Crystal  Symmetry  Functional  Volume [Å³ per atom]
HfZrSi  Ima2  BEEF-vdW  19.0